crystal; space group; case; functional; remark; net moment [μB per atom]
Al2GeMn (001); #63; 3.9 Å thick film; PBEsol+SOC; -; 0.07
AgCuF3 (100); #62; 8.3 Å thick film; DFT-HSE06; doubtful; 0.20
alpha-FHoS (100); -; 5.6 Å thick film; DFT-HSE06; -; 1.33
Ti4Co3Pd; R-3m; (11-20) surface, 6.3 Å film; DFT-PBEsol; -; 0.00
Ni2SnTb2; #127; -; DFT-PBEsol; -; 2.42
Se4TeV; #12; two-dimensional crystal, 3L; rVV10; -; 0.17
AsCr3N; #140; -; DFT-r2SCAN; -; 0.72
Al2Mn2NiRuTi2; #115; -; DFT-PBEsol; -; 0.31